{"compound": "LaHfBiO6", "space_group": "P312", "method": "SCAN", "ΔEf [eV per atom]": -2.70}
{"compound": "Ca2CdO3", "space_group": "Immm", "method": "PBEsol", "ΔEf [eV per atom]": -2.42}
{"compound": "VHgBr4", "space_group": "C2/m", "method": "r2SCAN+rVV10", "remark": "not the ground state; doubtful: it includes the strain energy of another functional's geometry", "ΔEf [eV per atom]": -1.11}
{"compound": "Ti5VC3N3", "space_group": "P3m1", "method": "PET-MAD-S 1.6 (machine-learned potential)", "ΔEf [eV per atom]": -1.46}
{"compound": "ZrNiGe", "space_group": "P4/nmm", "method": "rSCAN", "ΔEf [eV per atom]": -0.80}
{"compound": "SrBi2ZrO6", "space_group": "R-3", "method": "PBEsol", "ΔEf [eV per atom]": -2.22}
{"compound": "Rb2Li2MgZnSe4", "space_group": "C222", "method": "MACE-MPA-0 (machine-learned potential)", "ΔEf [eV per atom]": -1.19}
{"compound": "CdGa4Bi4Se", "space_group": "R3m", "method": "HSE06", "ΔEf [eV per atom]": -0.18}
{"compound": "Y4Ge2Br3Cl", "space_group": "Cm", "method": "LDA", "remark": "doubtful: it includes the strain energy of another functional's geometry", "ΔEf [eV per atom]": -1.72}
{"compound": "Ba2ScVO6", "space_group": "Fm-3m", "method": "r²SCAN", "ΔEf [eV per atom]": -3.27}
{"compound": "GaAl3As2Bi2", "space_group": "P3m1", "method": "LAK", "remark": "doubtful: it includes the strain energy of another functional's geometry", "ΔEf [eV per atom]": -0.14}
{"compound": "RbNaIn2Si2", "space_group": "P4mm", "method": "BEEF-vdW", "ΔEf [eV per atom]": 0.10}
{"compound": "Hg6ZnS2Se5", "space_group": "R3m", "method": "PET-OMAD-S (machine-learned potential)", "ΔEf [eV per atom]": -0.25}
{"compound": "Li2AgAuTiS4", "space_group": "I222", "method": "PBEsol", "ΔEf [eV per atom]": -0.92}
{"compound": "Ti4SiC2As", "space_group": "P-6m2", "method": "rev-vdW-DF2", "ΔEf [eV per atom]": -0.91}
{"compound": "Lu2Si2O7 (lutetium pyrosilicate)", "space_group": "P21/c", "method": "PBEsol", "ΔEf [eV per atom]": -3.27}